Computed values

With r²SCAN+rVV10, we obtain for a rearranged configuration of a-SiO$_2$ with surface OH after HF adsorption at 2.8 molecules/nm² (1.45 nm² supercell) (remark: a rebuilt layer, which a real surface needn't reach; one patch of a glass that a learned potential made) a mean Bader charge after the modification (surface O bonded to 1 H of the added atoms) of -1.34 e.